Computed values

Q: What does r2SCAN give for the (11-20) surface of Zr3TiAs4 (P3m1) (9.3 Å film)?
A: The γ_surf is 1.51 J m⁻².

Task: estimate the HSE06 result for a (010)-oriented ScInAlN3 surface (C2/c, #15) (14.0-Å-thick slab) (remark: doubtful: it includes the strain energy of another functional's geometry).
Answer: γ_surf 2.32 J m⁻²